Simulation summary

Calculations on Mn incorporated on the Ga sublattice neighboring Mg incorporated on the Ga sublattice in wurtzite gallium nitride (charge -1, spin 2, about Cs symmetry, nucleus: Ga with 4 N at 1.92 to 1.95 Å, 3.21 Å from the atom with the most spin, mean of 2 alike) with HSE06 (remark: the isotropic part lacks core polarization) yield an isotropic hf interaction constant a of ⁶⁹Ga of 13.0 MHz and an anisotropic part (A∥ − a_iso)/2 of the ⁶⁹Ga hyperfine interaction of 0.91 MHz.